Crystal, Space group, Case, Theory, CBM effective mass [m_0]
demicheleite-(Br) (BiSBr), Pnma, +1.5% uniaxial strain along [010], PBE+D3(BJ), 0.39
TiSnMg₂O₆, P4/mmm, -, PBE, 0.29